First-principles data

Cu<sub>3</sub>Sn [P6<sub>3</sub>/mmc], Ti-for-Sn substitution (Ti<sub>Sn</sub>), 1/6 substitution by rMS-RPBEl => density of states within about 0.4 eV of the Fermi level 0.347 states/eV per atom
CaNi<sub>4</sub>O<sub>8</sub> [R-3m], F-for-O substitution (F<sub>O</sub>) (site 1 of 2), 1/16 substitution by GGA-PBEsol (remark: doubtful: the moment doesn't fit the electron count, so bands are partly filled on this k-mesh) => density of states within about 0.4 eV of the Fermi level 0.497 states/eV per atom, spin polarisation near the Fermi level 45.84 %, net spin moment of the cell 4.834 μB, largest spin moment on one atom 1.252 μB
AgAu<sub>6</sub>Sr<sub>2</sub>Zn [C2/m] by HISS => density of states within about 0.4 eV of the Fermi level 0.300 states/eV per atom
Heusler Au<sub>2</sub>InZr, neutral H interstitial (H<sub>i</sub>), supercell of 32 atoms by BLYP => density of states within about 0.4 eV of the Fermi level 0.407 states/eV per atom
CuPt<sub>7</sub> [Fm-3m] by HISS => density of states within about 0.4 eV of the Fermi level 0.762 states/eV per atom
B<sub>2</sub>Ni<sub>2</sub>PdRu [Fmm2] by r²SCAN (remark: doubtful: the average over energy may be far from the value at the Fermi level itself, and can even change the other way) => density of states within about 0.4 eV of the Fermi level 0.661 states/eV per atom
Rh<sub>7</sub>Sn [Fm-3m], In-for-Sn substitution (In<sub>Sn</sub>), 1/4 substitution by HSE12s => density of states within about 0.4 eV of the Fermi level 0.715 states/eV per atom
molybdenum phosphide [P3m1], Ge-for-Mo substitution (Ge<sub>Mo</sub>), 1/18 substitution by r²SCAN => density of states within about 0.4 eV of the Fermi level 0.412 states/eV per atom
Al<sub>8</sub>Cu<sub>4</sub>Zr [Immm] by HISS => density of states within about 0.4 eV of the Fermi level 0.260 states/eV per atom
Co6HfZr2Si6 [I4/mmm], Bi substituting for Si (site 1 of 3), 8.33% Bi by r2SCAN+rVV10 => density of states within about 0.4 eV of the Fermi level 0.525 states/eV per atom
PdSi2P3 [Imm2], neutral Si interstitial, 30-atom cell by r²SCAN (remark: doubtful: the average over energy may be far from the value at the Fermi level itself, and can even change the other way) => density of states within about 0.4 eV of the Fermi level 0.154 states/eV per atom
HfPtSr [P4/nmm], Zr-for-Hf substitution (Zr<sub>Hf</sub>), 1/8 substitution by r2SCAN+SOC => density of states within about 0.4 eV of the Fermi level 0.863 states/eV per atom
L12 CrNi<sub>3</sub> by HSE => density of states within about 0.4 eV of the Fermi level 0.590 states/eV per atom, spin polarisation near the Fermi level 20.12 %, largest spin moment on one atom 3.169 μB
Sr2Pd4PSb3 [P-4m2], S substituting for P, 1 in 4 by HSEsol => density of states within about 0.4 eV of the Fermi level 0.376 states/eV per atom
GaNiRh<sub>2</sub>Sc<sub>4</sub> [R-3m], Hf-for-Sc substitution (Hf<sub>Sc</sub>) (next to 1 Ga, 3 Ni, 4 Rh and 6 Sc), 1/16 substitution by HSE => density of states within about 0.4 eV of the Fermi level 0.435 states/eV per atom
Au<sub>4</sub>Ge<sub>3</sub>MgSr<sub>2</sub> [P-4m2], Ag-for-Au substitution (Ag<sub>Au</sub>) (site 1 of 3), 1/16 substitution by GGA-PBEsol => density of states within about 0.4 eV of the Fermi level 0.397 states/eV per atom
AgCu<sub>2</sub>S<sub>8</sub>Ti<sub>3</sub> [R-3m] by HISS+SOC => density of states within about 0.4 eV of the Fermi level 0.229 states/eV per atom, energy of mixing from Ti3Cu3S8 and Ti3Ag3S8 in the R-3m structure 6.013 meV/atom
BaMnS<sub>4</sub>Y [P2<sub>1</sub>/m], K-for-Ba substitution (K<sub>Ba</sub>), 1/4 substitution by GGA-PBEsol => density of states within about 0.4 eV of the Fermi level 0.314 states/eV per atom, spin polarisation near the Fermi level 94.63 %, net spin moment of the cell 15 μB, largest spin moment on one atom 3.010 μB
N<sub>3</sub>RhSr<sub>3</sub> [P6<sub>3</sub>/m], Ga-for-Rh substitution (Ga<sub>Rh</sub>), 1/4 substitution by GGA-PBEsol => density of states within about 0.4 eV of the Fermi level 0.581 states/eV per atom
MoTa<sub>3</sub> [I4/mmm], neutral Ta on the Mo site (Ta<sub>Mo</sub>), supercell of 32 atoms by GGA-PBEsol => density of states within about 0.4 eV of the Fermi level 1.092 states/eV per atom
BaPdSr<sub>3</sub> [Pm-3m], neutral O interstitial (O<sub>i</sub>), supercell of 35 atoms by GGA-PBEsol => density of states within about 0.4 eV of the Fermi level 0.829 states/eV per atom
FeCo3Si4 [R3], Ga substituting for Si (next to 6 Co, 1 Fe and 6 Si), 1 in 16 by GGA-PBEsol => density of states within about 0.4 eV of the Fermi level 0.618 states/eV per atom, spin polarisation near the Fermi level -24.21 %, net spin moment of the cell 4.691 μB, largest spin moment on one atom 0.480 μB
Cr<sub>4</sub>Se<sub>8</sub>Ti [P-3m1], Te-for-Se substitution (Te<sub>Se</sub>) (4-fold site), 1/16 substitution by HSE => density of states within about 0.4 eV of the Fermi level 0.115 states/eV per atom, spin polarisation near the Fermi level 66.20 %, net spin moment of the cell 24.01 μB, largest spin moment on one atom 3.252 μB
Hf4Ti2Al3C3 [C2/c], B substituting for C (site 2 of 2), 1 in 6 by r2SCAN+SOC => density of states within about 0.4 eV of the Fermi level 0.374 states/eV per atom
AsGa<sub>2</sub>In<sub>2</sub>N<sub>3</sub> [R3m], Pb-for-In substitution (Pb<sub>In</sub>) (4-fold site), 1/8 substitution by DFT-LDA => density of states within about 0.4 eV of the Fermi level 0.127 states/eV per atom
AlCrFeW [F-43m], Si-for-Al substitution (Si<sub>Al</sub>), 1/8 substitution by r²SCAN (remark: doubtful: the cells may be in different spin or electronic states, so their differences needn't come from the stated change) => density of states within about 0.4 eV of the Fermi level 0.705 states/eV per atom, spin polarisation near the Fermi level -67.33 %, largest spin moment on one atom 1.337 μB
N<sub>2</sub>OZr<sub>6</sub> [Pnnm], neutral N-site vacancy (V<sub>N</sub>), supercell of 36 atoms by GGA-PBEsol => density of states within about 0.4 eV of the Fermi level 0.698 states/eV per atom
gamma′-Fe<sub>3</sub>NPt by r²SCAN => density of states within about 0.4 eV of the Fermi level 0.696 states/eV per atom, spin polarisation near the Fermi level -75.44 %, shear modulus (Hill average) 73.63 GPa, Young's modulus (Hill average) 198.7 GPa, elastic constant C11 335.6 GPa, elastic constant C12 161.0 GPa
cubic titanium trialuminide, Pb-for-Ti substitution (Pb<sub>Ti</sub>), 6.25% Pb-doped by r²SCAN => density of states within about 0.4 eV of the Fermi level 0.512 states/eV per atom
L12 TiPt3 [Pm-3m], Fe substituting for Pt, 1 in 24 by HSE => density of states within about 0.4 eV of the Fermi level 0.301 states/eV per atom, spin polarisation near the Fermi level -53.64 %, largest spin moment on one atom 3.059 μB
Ti3Sn [Pm-3m] by SOGGA11 => density of states within about 0.4 eV of the Fermi level 1.497 states/eV per atom
In<sub>4</sub>Sb<sub>3</sub>Se [I-42m], neutral In on the Sb site (In<sub>Sb</sub>) (site 1 of 2), supercell of 32 atoms by rMS-RPBEl => density of states within about 0.4 eV of the Fermi level 0.204 states/eV per atom